First-principles data

Task: estimate the DFT-PBEsol result for aluminum at the tin position in Mg$_9$GaSn$_2$ (P4/mmm) (1 out of 8).
Answer: average DOS within approximately ±0.4 eV of the Fermi level 0.387 states/eV per atom

Task: estimate the hybrid DFT (HSE06) result for Ti3Mo2 (R-3m) (remark: doubtful: it includes the strain energy of another functional's geometry).
Answer: ΔH$_f$ -0.09 eV per atom

Q: What does SCAN+rVV10 give for a neutral In vacancy (site 1 of 3) in In2GaP3 (Pmm2) (24-atom cell, from the pure elements) (remark: doubtful: it includes the strain energy of another functional's geometry)?
A: The defect formation enthalpy ΔH$_f$ is 4.46 eV.

Task: estimate the vdW-DF3-opt1 result for the (010) surface of YScO4 (Cm) (5.3 Å film).
Answer: CBM depth below vacuum 1.96 eV

Q: What does WC give for Mn$_3$Ge (Pm$\bar{3}$m)?
A: The net spin moment is 1.28 Bohr magnetons per atom.
When Mn3Ge (D0_22, I4/mmm) is measured, the saturation moment per atom is 0.23 μB (298 K, composition Mn3.4Ge).

Q: What does hybrid DFT (HSE06) give for a neutral P-on-Al antisite in Ga3AlP2Sb2 (P3m1) (32-atom cell)?
A: The average DOS within approximately ±0.4 eV of the Fermi level is 0.147 states/eV per atom.

Task: estimate the BEEF-vdW result for germanium at the aluminum position in WCrFeAl (F$\bar{4}$3m) (1 out of 8).
Answer: average DOS within approximately ±0.4 eV of the Fermi level 0.934 states/eV per atom, spin polarisation of the electronic states near the Fermi level -45.19 %, total spin magnetic moment of the cell 6.727 μ_B and largest on-site spin moment 0.732 μ_B

Q: What does DFT (r2SCAN) give for a CaCuAs(11$\bar{2}$0) slab (P$\bar{6}$m2) (4.1-Å-thick slab)?
A: The surface energy γ is 1.04 J m-2.